Simulation summary

compound  symmetry  functional  result
Ba2SiP3  Cmce  r²SCAN+rVV10  distance between the nearest silicon and phosphorus atoms 2.18 Å; distance between the nearest barium and phosphorus atoms 3.18 Å
CsCu₂PdCl₈  C2/m, no. 12  r²SCAN+rVV10  distance between the nearest copper and chlorine atoms 2.15 Å; distance between the nearest palladium and chlorine atoms 2.37 Å; distance between the nearest cesium and chlorine atoms 3.45 Å
Rh2AuSn4  R-3m  r2SCAN  distance between the nearest rhodium and tin atoms 2.67 Å; distance between the nearest rhodium and gold atoms 2.76 Å
La₂CrPd₃As₄  P-4m2, no. 115  r2SCAN  distance between the nearest palladium and arsenic atoms 2.51 Å; distance between the nearest chromium and arsenic atoms 2.59 Å; distance between the nearest lanthanum and arsenic atoms 3.30 Å